Compound & System & Functional & Remark & Result \\
\hline
(2×2) adatom and rest-atom reconstruction of bare Si(111) & surface Si atom (bonded to H and 3 Si; 1.3 Å below the adsorbate-free surface's top heavy atom) beside reacted acetylacetone (enol) (split into C5H7O2 (on Si) and H (on Si)), surface coverage 0.65 nm⁻² & r2SCAN ΔSCF on r2SCAN+rVV10 geometries & the real surface's full reconstruction is left out; other products may be lower & binding energy E$_b$ of the silicon 2p3/2 level with respect to the vacuum level of the surface without adsorbates (calibrated to one measured line) 104.09 eV; Si 2p3/2 binding energy shift relative to the substrate peak 0.01 eV; initial-state Si 2p3/2 chemical shift referenced to the substrate signal -0.19 eV; relaxation contribution to the Si 2p3/2 chemical shift with respect to the substrate peak 0.20 eV \\
N-site-doped AlN (P63mc, [S]/([S]+[N]) = 2.78%, N_S = 1.3×10²¹ cm⁻³) & supercell with periodic neutral dopants, lattice constants from r2SCAN for the undoped host, m site, no spin-orbit & TASK on r2SCAN geometries & not checked against measurements & dopant scattering strength for electrons 0.80 eV from the band edge at scattering vector 0.63 Å⁻¹, as rms matrix element times cell volume 38 eV Å³ \\
alpha-Al$_2$O$_3$ & substitutional zirconium on the aluminum site neighboring substitutional hafnium on the aluminum site, charge -1, spin 1/2, about C1 symmetry, nucleus: Hf with 6 O at 2.06 to 2.21 Å, part of the defect, 2.56 Å from the atom with the most spin & HSE06 & hardly checked against measurements for such a metal; the orbital term is left out, and may be large; the isotropic part lacks core polarization & isotropic hyperfine coupling constant of ¹⁷⁷Hf 9.58 MHz; ¹⁷⁷Hf anisotropic hyperfine parameter b (A∥ = a + 2b) -7.48 MHz \\
the aqueous cleavage of the Zn-O bond of Zn(OH)(H2O)2-OZn(OH)(H2O)2 (a cluster model of an oxide of In, Ga, Zn or Sn, such as IGZO or ITO) by NH2OH (by its O) & 3 further explicit waters, etchant at 1 mol/L, an alternative to the lowest path found, a path on which the metal first binds the new group & ωB97M-V/C-PCM//B3LYP-D4 & this method missed its lab check; the metal has fewer neighbors than in many solids, so may react far more easily than its film; the metal may hold too few waters; ωB97M-V's barriers on metals are below measured ones; forms with a further bridge, which can be much lower, were left out & Gibbs free energy of activation ΔG‡ at 25 °C for the greatest climb from the reactants or any previously reached minimum 37.8 kJ/mol \\